{"compound": "sapphire (aluminum oxide)", "system": "Sb_Al, charge -1, spin 1/2, about C3 symmetry, nucleus: Al with 6 O at 1.85 to 2.00 Å, 4.63 Å from the atom with the most spin, mean of 3 alike", "method": "HSE06 hybrid DFT", "remark": "the isotropic part lacks core polarization", "²⁷Al principal hyperfine constant Aii (smallest in magnitude) [MHz]": 4.86, "aluminum-27 A-tensor principal value ranked second by magnitude [MHz]": 5.02, "principal ²⁷Al hyperfine coupling of largest magnitude [MHz]": 6.55}
{"compound": "wurtzite aluminum nitride", "space_group": "P6_3mc", "system": "N_Al, charge -2, spin 1, about Cs symmetry, nucleus: Al with 4 N at 1.81 to 1.96 Å, 2.41 Å from the atom with the most spin", "method": "HSE06 hybrid DFT", "remark": "the isotropic part lacks core polarization", "²⁷Al principal hyperfine constant Aii (smallest in magnitude) [MHz]": -0.86, "aluminum-27 A-tensor principal value ranked second by magnitude [MHz]": -5.82, "principal ²⁷Al hyperfine coupling of largest magnitude [MHz]": -5.84}